Relaxed structures from a DFT study of XeF2 adsorbed on fluorinated bixbyite Y2O3(111), with 3.1 bridging F per nm²

They can include metastable forms and reference structures, such as a clean host or a free molecule. Learned potentials proposed many of the starting structures, and made any amorphous part.

A slab (F14O66XeY48), relaxed in r2SCAN+rVV10 with the first 43 atoms held:
129
Lattice="14.9658 0 0 -7.4829 12.9608 0 0 0 30" pbc="T T F"
F 4.047 0.017 5.001
F 12.923 3.493 5
F 5.474 9.456 5.006
F 0.049 6.609 5.212
F -1.782 9.61 5.212
F 1.732 9.696 5.212
O 3.622 6.319 5.573
O -3.82 6.661 5.574
O 0.197 12.935 5.573
O 10.936 0.109 5.799
O 9.258 3.16 5.781
O 2.113 3.43 5.799
O 5.593 3.358 5.781
O 7.597 6.435 5.781
O 9.4 9.412 5.8
Y -1.974 5.538 6.064
Y 3.67 8.479 6.064
Y -1.698 11.896 6.064
Y 3.773 2.04 6.223
Y 7.346 2.067 6.154
Y 11.31 2.242 6.223
Y 9.499 5.325 6.154
Y 5.602 5.561 6.154
Y 7.366 8.671 6.223
Y 0 8.637 6.348
Y 1.764 5.469 6.401
Y -3.626 8.694 6.401
Y 1.86 11.75 6.401
Y 0.272 2.369 6.498
Y -5.563 11.536 6.499
Y 5.291 12.004 6.497
O 1.866 0.789 6.745
O 13.347 1.215 6.743
O 7.237 10.947 6.746
O 5.519 0.789 7.097
O 11.52 4.381 7.097
O -0.263 4.499 7.071
O 5.409 7.783 7.095
O 3.713 10.479 7.072
O -3.451 10.934 7.072
O -1.658 7.551 7.281
O 1.77 7.746 7.28
O -0.112 10.617 7.281
O 7.589 2.306 8.305
O 5.697 5.231 8.3
O 9.164 5.401 8.3
O 11.036 1.943 8.465
O 3.653 2.425 8.461
O 7.759 8.578 8.459
O 2.04 5.156 8.617
O -4.044 8.611 8.615
O 1.998 12.149 8.621
O 0.25 2.142 8.718
O -5.75 11.671 8.715
O 5.504 12.103 8.716
Y 2.119 0.933 9.095
Y 13.095 1.36 9.096
Y 7.234 10.654 9.091
Y 5.636 1.334 9.188
Y 10.984 4.204 9.183
Y 5.824 7.409 9.187
Y 0.011 4.327 9.291
Y 7.479 4.314 9.343
Y -3.744 10.79 9.296
Y 3.737 10.806 9.304
Y 9.149 1.216 9.482
Y 3.97 4.426 9.462
Y 1.875 7.294 9.519
Y 9.328 7.301 9.46
Y -2.116 7.688 9.509
Y 0.233 10.932 9.51
O -0.234 6.49 9.884
O 1.986 9.519 9.892
O -1.755 9.909 9.874
O 4.03 0.011 9.994
O 12.942 3.486 9.975
O 5.481 9.46 9.987
O 7.211 0.056 10.18
O 11.306 6.202 10.176
O 3.929 6.687 10.176
O 5.789 3.223 10.377
O 9.271 3.394 10.377
O 7.38 6.326 10.375
O 13.182 0.884 11.339
O 1.649 1.104 11.327
O 7.621 10.975 11.314
O 0.272 4.134 11.512
O -4.044 10.654 11.513
O 3.786 11.141 11.521
O 9.555 0.849 11.595
O 3.44 4.258 11.554
O 9.45 7.84 11.552
O 1.625 7.46 11.847
O -1.852 7.814 11.837
O 0.186 10.628 11.811
Y -0.23 6.259 12.118
Y 2.182 9.666 12.137
Y -1.96 10.023 12.11
Y -1.751 3.169 12.162
Y 5.626 9.851 12.194
Y -3.868 12.898 12.201
Y 7.483 12.952 12.239
Y 3.638 6.417 12.404
Y -3.756 6.59 12.403
Y 0.098 12.89 12.4
Y 1.959 3.09 12.549
Y 9.345 3.063 12.519
Y 5.452 3.317 12.528
Y 7.624 6.569 12.527
Y 9.178 9.712 12.545
Y 11.31 0.135 12.616
O -2.083 5.199 12.825
O 4.016 8.555 12.81
O -1.941 12.155 12.82
O 7.35 2.181 12.897
O 9.382 5.274 12.901
O 5.694 5.488 12.892
O 3.8 1.965 13.062
O 11.362 2.358 13.055
O 7.286 8.673 13.057
F -0.077 2.026 13.414
F 5.808 11.864 13.382
F -5.7 11.991 13.396
F 1.971 11.86 13.489
F 1.92 5.194 13.569
F -3.948 8.688 13.567
F 11.44 0.361 14.991
Xe 12.231 1.999 15.975
F -1.962 3.46 17.062

A slab (F14O66XeY48), relaxed in r2SCAN+rVV10 with the first 43 atoms held:
129
Lattice="14.9658 0 0 -7.4829 12.9608 0 0 0 30" pbc="T T F"
F 4.047 0.017 5.001
F 12.923 3.493 5
F 5.474 9.456 5.006
F 0.049 6.609 5.212
F -1.782 9.61 5.212
F 1.732 9.696 5.212
O 3.622 6.319 5.573
O -3.82 6.661 5.574
O 0.197 12.935 5.573
O 10.936 0.109 5.799
O 9.258 3.16 5.781
O 2.113 3.43 5.799
O 5.593 3.358 5.781
O 7.597 6.435 5.781
O 9.4 9.412 5.8
Y -1.974 5.538 6.064
Y 3.67 8.479 6.064
Y -1.698 11.896 6.064
Y 3.773 2.04 6.223
Y 7.346 2.067 6.154
Y 11.31 2.242 6.223
Y 9.499 5.325 6.154
Y 5.602 5.561 6.154
Y 7.366 8.671 6.223
Y 0 8.637 6.348
Y 1.764 5.469 6.401
Y -3.626 8.694 6.401
Y 1.86 11.75 6.401
Y 0.272 2.369 6.498
Y -5.563 11.536 6.499
Y 5.291 12.004 6.497
O 1.866 0.789 6.745
O 13.347 1.215 6.743
O 7.237 10.947 6.746
O 5.519 0.789 7.097
O 11.52 4.381 7.097
O -0.263 4.499 7.071
O 5.409 7.783 7.095
O 3.713 10.479 7.072
O -3.451 10.934 7.072
O -1.658 7.551 7.281
O 1.77 7.746 7.28
O -0.112 10.617 7.281
O 7.576 2.318 8.302
O 5.687 5.23 8.304
O 9.165 5.405 8.299
O 11.032 1.944 8.458
O 3.65 2.431 8.469
O 7.761 8.583 8.458
O 2.04 5.151 8.621
O -4.033 8.616 8.619
O 1.997 12.15 8.616
O 0.248 2.139 8.714
O -5.748 11.669 8.717
O 5.501 12.101 8.714
Y 2.117 0.934 9.095
Y 13.095 1.362 9.091
Y 7.238 10.657 9.088
Y 5.627 1.342 9.189
Y 10.985 4.207 9.186
Y 5.816 7.407 9.188
Y -0.003 4.323 9.29
Y 7.477 4.318 9.344
Y -3.738 10.789 9.3
Y 3.732 10.803 9.29
Y 9.141 1.225 9.459
Y 3.966 4.437 9.488
Y 1.881 7.284 9.518
Y 9.335 7.308 9.453
Y -2.099 7.687 9.519
Y 0.236 10.941 9.51
O -0.224 6.482 9.895
O 1.98 9.515 9.882
O -1.743 9.915 9.888
O 4.029 0.011 9.994
O 12.927 3.474 9.984
O 5.481 9.465 9.979
O 7.204 0.06 10.174
O 11.313 6.211 10.173
O 3.931 6.691 10.187
O 5.782 3.231 10.388
O 9.269 3.398 10.375
O 7.387 6.332 10.361
O 13.19 0.869 11.325
O 1.646 1.092 11.326
O 7.613 10.973 11.329
O 0.258 4.091 11.484
O -4.039 10.648 11.522
O 3.772 11.132 11.505
O 9.551 0.848 11.552
O 3.436 4.284 11.6
O 9.448 7.849 11.551
O 1.639 7.468 11.845
O -1.83 7.816 11.849
O 0.218 10.649 11.838
Y -0.202 6.218 12.139
Y 2.184 9.642 12.115
Y -1.945 10.025 12.119
Y -1.763 3.151 12.188
Y 5.631 9.871 12.167
Y -3.863 12.898 12.201
Y 7.483 12.955 12.254
Y -3.737 6.595 12.4
Y 0.105 12.912 12.4
Y 11.308 0.149 12.545
Y 1.938 3.078 12.544
Y 9.361 3.062 12.525
Y 5.455 3.326 12.539
Y 3.608 6.414 12.466
Y 7.652 6.566 12.5
Y 9.183 9.712 12.561
O -2.08 5.192 12.806
O 4.038 8.577 12.829
O -1.932 12.161 12.815
O 7.358 2.19 12.895
O 9.401 5.274 12.883
O 5.73 5.499 12.901
O 3.799 1.967 13.053
O 11.354 2.304 13.056
O 7.27 8.669 13.076
F -0.061 2.019 13.4
F 5.75 11.89 13.396
F -5.697 11.989 13.397
F 1.696 5.204 13.492
F -3.946 8.684 13.569
F 2.028 12.012 13.563
F 3.756 6.545 14.881
Xe 5.395 7.581 15.585
F 6.941 8.527 16.388

A slab (F14O66XeY48), relaxed in r2SCAN+rVV10 with the first 43 atoms held:
129
Lattice="14.9658 0 0 -7.4829 12.9608 0 0 0 30" pbc="T T F"
F 4.047 0.017 5.001
F 12.923 3.493 5
F 5.474 9.456 5.006
F 0.049 6.609 5.212
F -1.782 9.61 5.212
F 1.732 9.696 5.212
O 3.622 6.319 5.573
O -3.82 6.661 5.574
O 0.197 12.935 5.573
O 10.936 0.109 5.799
O 9.258 3.16 5.781
O 2.113 3.43 5.799
O 5.593 3.358 5.781
O 7.597 6.435 5.781
O 9.4 9.412 5.8
Y -1.974 5.538 6.064
Y 3.67 8.479 6.064
Y -1.698 11.896 6.064
Y 3.773 2.04 6.223
Y 7.346 2.067 6.154
Y 11.31 2.242 6.223
Y 9.499 5.325 6.154
Y 5.602 5.561 6.154
Y 7.366 8.671 6.223
Y 0 8.637 6.348
Y 1.764 5.469 6.401
Y -3.626 8.694 6.401
Y 1.86 11.75 6.401
Y 0.272 2.369 6.498
Y -5.563 11.536 6.499
Y 5.291 12.004 6.497
O 1.866 0.789 6.745
O 13.347 1.215 6.743
O 7.237 10.947 6.746
O 5.519 0.789 7.097
O 11.52 4.381 7.097
O -0.263 4.499 7.071
O 5.409 7.783 7.095
O 3.713 10.479 7.072
O -3.451 10.934 7.072
O -1.658 7.551 7.281
O 1.77 7.746 7.28
O -0.112 10.617 7.281
O 7.587 2.311 8.303
O 5.7 5.232 8.299
O 9.166 5.402 8.3
O 11.037 1.944 8.465
O 3.65 2.422 8.459
O 7.758 8.582 8.459
O 2.037 5.154 8.615
O -4.04 8.616 8.616
O 2 12.15 8.621
O 0.252 2.143 8.717
O -5.749 11.668 8.718
O 5.5 12.1 8.715
Y 2.118 0.932 9.097
Y 13.099 1.362 9.093
Y 7.233 10.656 9.096
Y 5.636 1.332 9.186
Y 10.986 4.203 9.193
Y 5.822 7.409 9.184
Y 0.004 4.323 9.295
Y -3.741 10.791 9.298
Y 3.736 10.8 9.296
Y 7.489 4.312 9.352
Y 9.148 1.229 9.475
Y 3.971 4.425 9.451
Y 1.874 7.282 9.513
Y 9.329 7.304 9.453
Y -2.117 7.692 9.51
Y 0.241 10.94 9.509
O -0.239 6.491 9.884
O 1.982 9.508 9.886
O -1.744 9.917 9.88
O 4.031 0.009 9.995
O 12.943 3.48 9.987
O 5.481 9.46 9.991
O 7.209 0.056 10.178
O 11.306 6.21 10.174
O 3.929 6.684 10.177
O 5.784 3.224 10.361
O 9.276 3.401 10.392
O 7.377 6.329 10.37
O 13.2 0.867 11.319
O 1.651 1.093 11.328
O 7.611 10.978 11.327
O 0.279 4.14 11.515
O 3.445 4.254 11.546
O 9.442 7.845 11.544
O -4.035 10.648 11.52
O 3.769 11.125 11.513
O 9.548 0.849 11.573
O 1.627 7.446 11.846
O -1.856 7.824 11.843
O 0.216 10.643 11.836
Y -0.241 6.257 12.112
Y 2.185 9.632 12.119
Y -1.942 10.034 12.11
Y -1.749 3.159 12.191
Y 5.624 9.854 12.197
Y -3.865 12.894 12.202
Y -7.481 12.955 12.254
Y 3.643 6.404 12.409
Y -3.766 6.593 12.403
Y 0.108 12.908 12.404
Y 11.315 0.144 12.55
Y 1.959 3.087 12.548
Y 5.439 3.312 12.5
Y 7.622 6.579 12.513
Y 9.178 9.711 12.549
Y 9.376 3.051 12.58
O -2.094 5.201 12.804
O 4.022 8.544 12.808
O -1.933 12.16 12.821
O 7.329 2.184 12.887
O 9.366 5.289 12.913
O 5.705 5.473 12.914
O 11.388 2.298 13.031
O 3.8 1.961 13.061
O 7.282 8.679 13.061
F -0.049 2.029 13.396
F 5.753 11.892 13.4
F -5.694 11.984 13.4
F 1.945 5.184 13.575
F -3.982 8.662 13.587
F 2.024 11.999 13.563
F 9.195 2.987 15.02
Xe 7.528 3.864 15.816
F 5.943 4.71 16.653

A slab (F14O66XeY48), relaxed in r2SCAN+rVV10 with the first 43 atoms held:
129
Lattice="14.9658 0 0 -7.4829 12.9608 0 0 0 30" pbc="T T F"
F 4.047 0.017 5.001
F 12.923 3.493 5
F 5.474 9.456 5.006
F 0.049 6.609 5.212
F -1.782 9.61 5.212
F 1.732 9.696 5.212
O 3.622 6.319 5.573
O -3.82 6.661 5.574
O 0.197 12.935 5.573
O 10.936 0.109 5.799
O 9.258 3.16 5.781
O 2.113 3.43 5.799
O 5.593 3.358 5.781
O 7.597 6.435 5.781
O 9.4 9.412 5.8
Y -1.974 5.538 6.064
Y 3.67 8.479 6.064
Y -1.698 11.896 6.064
Y 3.773 2.04 6.223
Y 7.346 2.067 6.154
Y 11.31 2.242 6.223
Y 9.499 5.325 6.154
Y 5.602 5.561 6.154
Y 7.366 8.671 6.223
Y 0 8.637 6.348
Y 1.764 5.469 6.401
Y -3.626 8.694 6.401
Y 1.86 11.75 6.401
Y 0.272 2.369 6.498
Y -5.563 11.536 6.499
Y 5.291 12.004 6.497
O 1.866 0.789 6.745
O 13.347 1.215 6.743
O 7.237 10.947 6.746
O 5.519 0.789 7.097
O 11.52 4.381 7.097
O -0.263 4.499 7.071
O 5.409 7.783 7.095
O 3.713 10.479 7.072
O -3.451 10.934 7.072
O -1.658 7.551 7.281
O 1.77 7.746 7.28
O -0.112 10.617 7.281
O 7.58 2.319 8.3
O 5.687 5.232 8.304
O 9.166 5.408 8.299
O 11.034 1.947 8.46
O 3.65 2.427 8.466
O 7.759 8.581 8.461
O 2.04 5.152 8.62
O -4.036 8.612 8.617
O 1.998 12.153 8.615
O 0.249 2.137 8.717
O -5.749 11.669 8.719
O 5.502 12.101 8.714
Y 2.116 0.935 9.099
Y 13.094 1.364 9.091
Y 7.234 10.656 9.095
Y 5.633 1.341 9.184
Y 10.989 4.209 9.187
Y 5.822 7.41 9.187
Y 0.009 4.317 9.304
Y 7.482 4.323 9.34
Y -3.738 10.784 9.292
Y 3.735 10.804 9.295
Y 9.143 1.228 9.46
Y 3.962 4.425 9.481
Y 1.87 7.288 9.509
Y 9.333 7.306 9.461
Y -2.102 7.686 9.519
Y 0.236 10.945 9.509
O -0.231 6.477 9.892
O 1.979 9.521 9.874
O -1.743 9.914 9.884
O 4.033 0.006 9.979
O 12.937 3.48 9.985
O 5.48 9.461 9.993
O 7.202 0.064 10.177
O 11.311 6.211 10.176
O 3.927 6.684 10.179
O 5.789 3.232 10.373
O 9.272 3.402 10.375
O 7.381 6.332 10.376
O 13.179 0.867 11.313
O 1.661 1.099 11.343
O 7.615 10.979 11.327
O 0.275 4.109 11.521
O -4.035 10.654 11.514
O 3.768 11.132 11.512
O 9.548 0.853 11.553
O 3.442 4.255 11.594
O 9.452 7.849 11.553
O 1.63 7.481 11.812
O -1.834 7.82 11.848
O 0.213 10.654 11.836
Y -0.201 6.234 12.137
Y 2.18 9.642 12.111
Y -1.944 10.027 12.118
Y 14.96 0.002 12.244
Y -1.765 3.159 12.193
Y 5.623 9.857 12.2
Y -3.861 12.888 12.168
Y 3.633 6.426 12.399
Y -3.744 6.598 12.404
Y 0.105 12.914 12.404
Y 11.307 0.152 12.544
Y 9.361 3.069 12.527
Y 5.468 3.334 12.512
Y 7.631 6.577 12.527
Y 9.181 9.716 12.547
Y 1.946 3.09 12.618
O -2.08 5.202 12.81
O 4.016 8.56 12.819
O -1.936 12.16 12.829
O 7.36 2.194 12.902
O 9.389 5.281 12.891
O 5.698 5.501 12.897
O 3.852 1.941 13.059
O 11.352 2.31 13.055
O 7.286 8.683 13.061
F -0.118 2.001 13.376
F 5.752 11.897 13.397
F -5.687 12.004 13.41
F 1.811 5.316 13.493
F -3.947 8.695 13.571
F 2.018 12.028 13.565
F 2.06 2.812 14.987
Xe 3.374 1.605 16.036
F 4.53 0.506 17.208

A slab (F14O66XeY48), relaxed in r2SCAN+rVV10 with the first 43 atoms held:
129
Lattice="14.9658 0 0 -7.4829 12.9608 0 0 0 30" pbc="T T F"
F 4.047 0.017 5.001
F 12.923 3.493 5
F 5.474 9.456 5.006
F 0.049 6.609 5.212
F -1.782 9.61 5.212
F 1.732 9.696 5.212
O 3.622 6.319 5.573
O -3.82 6.661 5.574
O 0.197 12.935 5.573
O 10.936 0.109 5.799
O 9.258 3.16 5.781
O 2.113 3.43 5.799
O 5.593 3.358 5.781
O 7.597 6.435 5.781
O 9.4 9.412 5.8
Y -1.974 5.538 6.064
Y 3.67 8.479 6.064
Y -1.698 11.896 6.064
Y 3.773 2.04 6.223
Y 7.346 2.067 6.154
Y 11.31 2.242 6.223
Y 9.499 5.325 6.154
Y 5.602 5.561 6.154
Y 7.366 8.671 6.223
Y 0 8.637 6.348
Y 1.764 5.469 6.401
Y -3.626 8.694 6.401
Y 1.86 11.75 6.401
Y 0.272 2.369 6.498
Y -5.563 11.536 6.499
Y 5.291 12.004 6.497
O 1.866 0.789 6.745
O 13.347 1.215 6.743
O 7.237 10.947 6.746
O 5.519 0.789 7.097
O 11.52 4.381 7.097
O -0.263 4.499 7.071
O 5.409 7.783 7.095
O 3.713 10.479 7.072
O -3.451 10.934 7.072
O -1.658 7.551 7.281
O 1.77 7.746 7.28
O -0.112 10.617 7.281
O 7.571 2.329 8.284
O 5.721 5.231 8.282
O 9.153 5.374 8.291
O 11.058 1.952 8.448
O 3.644 2.405 8.445
O 7.749 8.583 8.449
O 2.033 5.158 8.601
O -4.063 8.617 8.604
O 2.01 12.152 8.584
O 0.264 2.164 8.728
O -5.742 11.656 8.728
O 5.502 12.101 8.718
Y 2.115 0.922 9.111
Y 13.111 1.364 9.119
Y 7.227 10.659 9.106
Y 5.642 1.325 9.2
Y 10.982 4.185 9.205
Y 5.825 7.404 9.188
Y 0.019 4.37 9.329
Y -3.72 10.767 9.341
Y 3.714 10.811 9.344
Y 9.152 1.225 9.426
Y 7.49 4.296 9.373
Y 3.976 4.42 9.406
Y 9.309 7.286 9.432
Y 1.896 7.29 9.519
Y -2.162 7.685 9.499
Y 0.248 10.982 9.495
O -0.25 6.556 9.908
O 1.96 9.505 9.928
O -1.71 9.9 9.891
O -1.992 3.512 9.978
O 5.471 9.459 9.988
O -3.45 12.944 10.005
O 7.231 0.108 10.149
O 11.241 6.186 10.148
O 3.96 6.646 10.147
O 5.749 3.237 10.329
O 9.28 3.355 10.398
O 7.377 6.317 10.369
O 13.256 0.908 11.33
O 1.665 1.069 11.344
O 7.595 10.966 11.346
O 9.633 0.735 11.451
O 3.438 4.2 11.491
O 9.389 7.835 11.522
O 3.791 11.136 11.539
O 0.323 4.246 11.579
O -3.98 10.584 11.591
O -2.078 7.817 11.749
O 0.264 10.819 11.716
O 1.728 7.306 11.778
Y -1.676 3.191 12.163
Y -0.304 6.497 12.173
Y 2.063 9.588 12.234
Y 5.586 9.882 12.182
Y -1.745 9.983 12.166
Y -3.846 12.838 12.202
Y 7.476 12.952 12.284
Y 3.663 6.349 12.395
Y 11.118 6.566 12.4
Y 7.696 0.008 12.477
Y 5.42 3.311 12.479
Y 7.61 6.539 12.522
Y 9.36 2.978 12.599
Y 1.962 3.085 12.573
Y 9.183 9.69 12.578
Y 11.192 0.098 12.731
O 7.272 2.215 12.655
O -2.079 5.256 12.801
O 3.99 8.522 12.797
O -1.864 12.159 12.801
O 11.447 2.358 12.911
O 9.339 5.215 12.893
O 5.704 5.465 12.865
O 3.808 1.923 13.05
O 7.244 8.652 13.043
F -0.042 8.65 13.246
F -0.018 2.046 13.406
F 5.743 11.904 13.428
F -5.681 11.956 13.406
F 2.128 11.512 13.533
F 2.285 5.032 13.722
F -4.25 8.45 13.72
F 9.331 1.042 13.959
Xe -0.389 11.057 15.953

A slab (F14O66XeY48), relaxed in r2SCAN+rVV10 with the first 43 atoms held:
129
Lattice="14.9658 0 0 -7.4829 12.9608 0 0 0 30" pbc="T T F"
F 4.047 0.017 5.001
F 12.923 3.493 5
F 5.474 9.456 5.006
F 0.049 6.609 5.212
F -1.782 9.61 5.212
F 1.732 9.696 5.212
O 3.622 6.319 5.573
O -3.82 6.661 5.574
O 0.197 12.935 5.573
O 10.936 0.109 5.799
O 9.258 3.16 5.781
O 2.113 3.43 5.799
O 5.593 3.358 5.781
O 7.597 6.435 5.781
O 9.4 9.412 5.8
Y -1.974 5.538 6.064
Y 3.67 8.479 6.064
Y -1.698 11.896 6.064
Y 3.773 2.04 6.223
Y 7.346 2.067 6.154
Y 11.31 2.242 6.223
Y 9.499 5.325 6.154
Y 5.602 5.561 6.154
Y 7.366 8.671 6.223
Y 0 8.637 6.348
Y 1.764 5.469 6.401
Y -3.626 8.694 6.401
Y 1.86 11.75 6.401
Y 0.272 2.369 6.498
Y -5.563 11.536 6.499
Y 5.291 12.004 6.497
O 1.866 0.789 6.745
O 13.347 1.215 6.743
O 7.237 10.947 6.746
O 5.519 0.789 7.097
O 11.52 4.381 7.097
O -0.263 4.499 7.071
O 5.409 7.783 7.095
O 3.713 10.479 7.072
O -3.451 10.934 7.072
O -1.658 7.551 7.281
O 1.77 7.746 7.28
O -0.112 10.617 7.281
O 7.526 2.341 8.335
O 5.714 5.204 8.325
O 9.161 5.398 8.296
O 11.047 1.93 8.455
O 3.687 2.439 8.477
O 7.755 8.582 8.453
O 2.023 5.165 8.614
O -4.047 8.623 8.591
O 1.993 12.138 8.604
O 0.257 2.157 8.718
O -5.757 11.692 8.709
O 5.495 12.105 8.713
Y 2.113 0.936 9.102
Y 13.101 1.356 9.101
Y 7.236 10.666 9.111
Y 5.631 1.277 9.156
Y 11.016 4.212 9.2
Y 5.849 7.422 9.2
Y -0.017 4.335 9.301
Y -3.774 10.782 9.316
Y 3.728 10.801 9.287
Y 7.576 4.376 9.357
Y 3.913 4.485 9.411
Y 9.14 1.212 9.454
Y 1.858 7.307 9.525
Y 9.347 7.328 9.454
Y -2.144 7.701 9.514
Y 0.218 10.907 9.504
O -0.244 6.51 9.865
O 1.975 9.506 9.898
O -1.778 9.928 9.878
O 4.024 0.029 9.988
O -2.009 3.482 10.002
O 5.468 9.462 9.961
O 7.199 0.015 10.118
O 11.306 6.205 10.157
O 3.921 6.685 10.163
O 9.308 3.349 10.313
F 5.745 3.262 10.361
O 7.407 6.343 10.41
O 13.198 0.887 11.332
O 1.664 1.121 11.333
O 7.564 11.043 11.307
O 0.302 4.191 11.527
O 3.551 4.207 11.527
O 9.566 7.959 11.463
O -4.099 10.719 11.511
O 3.76 11.143 11.488
O 9.549 0.817 11.553
O -1.881 7.824 11.803
O 0.199 10.639 11.84
O 1.629 7.432 11.869
O 7.171 2.215 12.069
Y -0.296 6.314 12.089
Y 2.189 9.657 12.138
Y -2.019 10.044 12.141
Y -1.748 3.184 12.213
Y 5.64 9.892 12.161
Y -3.894 12.896 12.208
Y -7.475 12.954 12.267
Y 3.678 6.447 12.408
Y 0.108 12.832 12.376
Y 11.331 0.138 12.535
Y 9.389 3.019 12.496
Y 1.962 3.103 12.543
Y -3.82 6.616 12.471
O 9.417 5.163 12.622
Y 7.735 6.622 12.617
Y 5.368 3.377 12.68
Y 9.275 9.62 12.735
O -2.102 5.22 12.828
O 4.02 8.567 12.797
O -1.939 12.206 12.78
O 5.741 5.497 12.939
O 7.252 8.721 12.934
O 11.373 2.306 13.028
O 3.786 1.986 13.13
F -0.035 2.077 13.394
F 5.737 11.918 13.409
F -5.707 11.999 13.429
O 7.478 2.086 13.528
F 2.047 11.919 13.527
F 2.193 5.114 13.637
F -3.551 9.123 13.556
F 9.464 7.512 13.97
Xe 9.51 3.817 16.079

A slab (F14O66XeY48), relaxed in r2SCAN+rVV10 with the first 43 atoms held:
129
Lattice="14.9658 0 0 -7.4829 12.9608 0 0 0 30" pbc="T T F"
F 4.047 0.017 5.001
F 12.923 3.493 5
F 5.474 9.456 5.006
F 0.049 6.609 5.212
F -1.782 9.61 5.212
F 1.732 9.696 5.212
O 3.622 6.319 5.573
O -3.82 6.661 5.574
O 0.197 12.935 5.573
O 10.936 0.109 5.799
O 9.258 3.16 5.781
O 2.113 3.43 5.799
O 5.593 3.358 5.781
O 7.597 6.435 5.781
O 9.4 9.412 5.8
Y -1.974 5.538 6.064
Y 3.67 8.479 6.064
Y -1.698 11.896 6.064
Y 3.773 2.04 6.223
Y 7.346 2.067 6.154
Y 11.31 2.242 6.223
Y 9.499 5.325 6.154
Y 5.602 5.561 6.154
Y 7.366 8.671 6.223
Y 0 8.637 6.348
Y 1.764 5.469 6.401
Y -3.626 8.694 6.401
Y 1.86 11.75 6.401
Y 0.272 2.369 6.498
Y -5.563 11.536 6.499
Y 5.291 12.004 6.497
O 1.866 0.789 6.745
O 13.347 1.215 6.743
O 7.237 10.947 6.746
O 5.519 0.789 7.097
O 11.52 4.381 7.097
O -0.263 4.499 7.071
O 5.409 7.783 7.095
O 3.713 10.479 7.072
O -3.451 10.934 7.072
O -1.658 7.551 7.281
O 1.77 7.746 7.28
O -0.112 10.617 7.281
O 7.568 2.343 8.31
O 5.729 5.251 8.339
O 9.139 5.413 8.327
O 11.042 1.943 8.454
O 3.639 2.434 8.452
O 7.76 8.55 8.477
O 2.043 5.149 8.614
O -4.015 8.618 8.6
O 2 12.144 8.605
O 0.245 2.145 8.714
O -5.749 11.671 8.705
O 5.505 12.103 8.716
Y 2.111 0.936 9.087
Y 13.097 1.363 9.098
Y 7.248 10.658 9.113
Y 5.626 1.302 9.182
Y 10.982 4.216 9.196
Y 5.788 7.43 9.183
Y -0.002 4.324 9.29
Y -3.74 10.8 9.302
Y 3.736 10.81 9.29
Y 9.147 1.218 9.441
Y 7.459 4.278 9.44
Y 9.429 7.341 9.428
Y 3.978 4.426 9.469
Y 1.854 7.301 9.491
Y -2.081 7.697 9.529
Y 0.233 10.935 9.513
O -0.219 6.485 9.888
O 1.982 9.523 9.886
O -1.747 9.925 9.879
O 4.014 0.011 9.973
O 12.932 3.481 9.998
O 5.479 9.463 9.974
O 7.221 0.053 10.162
O 11.345 6.221 10.165
O 3.881 6.717 10.154
O 9.274 3.353 10.347
O 5.727 3.124 10.382
O 7.472 6.451 10.447
O 13.204 0.885 11.331
O 1.66 1.122 11.327
O 6.53 5.644 11.263
O 7.593 11.027 11.314
O 9.571 0.837 11.54
O 0.284 4.122 11.492
O 9.561 7.927 11.507
O -4.075 10.701 11.486
O 3.785 11.137 11.5
O 3.484 4.303 11.582
O 1.632 7.485 11.847
O -1.812 7.814 11.833
O 0.23 10.661 11.842
Y -0.21 6.244 12.132
Y 2.199 9.679 12.122
Y -1.963 10.056 12.14
Y -1.75 3.16 12.203
Y 5.664 9.881 12.178
Y -3.876 12.897 12.174
Y -7.468 12.955 12.258
Y 3.543 6.469 12.379
Y 0.118 12.905 12.386
Y 11.338 0.144 12.544
Y 9.39 3.016 12.496
Y 1.956 3.098 12.529
Y 5.439 3.268 12.529
Y -3.691 6.611 12.475
O 9.536 5.186 12.669
Y 7.992 6.731 12.706
Y 9.341 9.687 12.732
O 4.043 8.551 12.796
O -1.926 12.212 12.764
O 7.356 2.199 12.892
O -2.041 5.204 12.851
O 3.816 1.975 13.042
O 7.316 8.756 13.015
O 11.382 2.29 13.067
F -0.03 2.057 13.401
F 5.755 11.909 13.407
F -5.68 12.003 13.42
F 1.804 5.253 13.506
F 5.261 5.304 13.492
F 2.052 11.985 13.547
F -3.5 9.215 13.573
F 9.613 7.563 14.036
Xe 7.691 5.165 15.937
